Computed values

formula & case & functional & remark & result \\
\hline
regular As-As bond + O, near the Al2O3/GaAs(001) interface, As-terminated & depth 1.0 Å in the GaAs, upper As-terminated (001) face against Al2O3, interface 1 & HISS & one site in one model; a metastable level in HSE06; the passivant doesn't stay bonded at the defect; the defect moves or rebonds away from this site; includes a wider rearrangement of the stack; the same calculation in HSE06 missed its lab check & +2/+1 trap level above the GaAs valence band edge 0.47 eV; 0/-1 trap level above the GaAs valence band edge 1.35 eV; -1/-2 trap level above the GaAs valence band edge 0.35 eV \\
As vacancy close to the GaAs(110)/HfO2 interface & site 0.9 Å inside GaAs from interface 1, where the upper (110) face of GaAs meets HfO2, with 3 Ga and 1 Hf nearest neighbours & HSE06 hybrid DFT & one site in one model; one charge is only metastable; includes a wider rearrangement of the stack; not converged with the cell's size; this method missed its lab check & +3/+1 trap level above the GaAs valence band edge -0.32 eV; trap level (+3/+1) below E_C of GaAs 1.57 eV; (+3/+1) charge transition level above the a-HfO2 VBM 3.16 eV; (+3/+1) charge transition level below the CBM of amorphous HfO2 2.40 eV; +2/+1 trap level above the GaAs valence band edge -0.94 eV; trap level (+2/+1) below E_C of GaAs 2.19 eV \\